[PBE] β-BaCu₄S₃: E_form = -0.66 eV/atom
[r²SCAN+rVV10] ArNiF4 in P21/c, no spin: E_form = -1.29 eV/atom
[r2SCAN] LiTiO2 in C2: E_form = -2.86 eV/atom
[r2SCAN] ScAl₃N₄ in Pmn2₁, No. 31: E_form = -1.66 eV/atom
[r²SCAN+rVV10] Cs₂ThAs₂ in Ibam, No. 72: E_form = -0.84 eV/atom
[r2SCAN] MgIn₂F₄ in I4/mmm, No. 139: E_form = -2.60 eV/atom
[HSE06] antifluorite K₂ReCl₆: E_form = -1.46 eV/atom; vs measured: formation enthalpy = -1310.4 kJ/mol (298 K)
[r²SCAN+rVV10] NiMn₂S₃ in P6₃/mcm, No. 193: E_form = -0.84 eV/atom
[vdW-DF3-opt2] BaSrF₄ in R3̄m, No. 166: E_form = -4.07 eV/atom
[r2SCAN] Mg₄SiN₄ in P4̄3m, No. 215: E_form = -0.44 eV/atom
[PBE] CaMn₃Fe₃P₄ in P6̄m2, No. 187: E_form = -0.56 eV/atom
[r²SCAN+U+rVV10] K₂LiMoCl₆ in R3, No. 146: E_form = -1.83 eV/atom
[r2SCAN] LuMgPt₂ in Fm3̄m, No. 225: E_form = -1.11 eV/atom
[r²SCAN+rVV10] CsCu₃Se₂ in P3̄m1, No. 164: E_form = -0.48 eV/atom
[r2SCAN] BaSrLu2O5 in Cmcm: E_form = -3.40 eV/atom
[r²SCAN+rVV10] Rb₂GeBr₆ in P6₃mc, No. 186: E_form = -1.24 eV/atom
[r2SCAN] Zn₃HfTaN₅ in P2₁, No. 4: E_form = -0.86 eV/atom
[r²SCAN+rVV10] In₄SbAs₃ in P4̄3m, No. 215: E_form = -0.30 eV/atom
[PBE] C15 LuFe₂ in Fd3̄m, No. 227: E_form = -0.16 eV/atom
[r2SCAN] YNi in I4₁/amd, No. 141: E_form = -0.36 eV/atom
[r²SCAN+rVV10] LaPtAu in P-62m: E_form = -1.01 eV/atom
[r2SCAN] Ta₂NbAu in Ama2, No. 40: E_form = -0.08 eV/atom
[rev-vdW-DF2] HAsOBr2 in P-1: E_form = -0.70 eV/atom
[r2SCAN] LiIrPtGa₄ in P4/mmm, No. 123: E_form = -0.58 eV/atom
[r2SCAN] Sc₃In in Pmmn, No. 59: E_form = -0.34 eV/atom
[r2SCAN] GeNb3S6 in P63/mcm: E_form = -1.12 eV/atom
[r2SCAN] MnNiAs in P6̄2m, No. 189: E_form = -0.39 eV/atom
[r²SCAN+rVV10] RbBiTi₂O₆ in Imm2, No. 44: E_form = -2.67 eV/atom
[r²SCAN+rVV10] LiScSe₂ in Cmmm, No. 65: E_form = -1.82 eV/atom
[r²SCAN+U] Li₄NiFe₃O₈ in Cm, No. 8: E_form = -1.78 eV/atom
[r²SCAN+rVV10] Ag₂TcBr₆ in R3̄, No. 148: E_form = -0.52 eV/atom
[r2SCAN] Rb₂Pb(SeO₄)₂ in R3̄m, No. 166: E_form = -1.33 eV/atom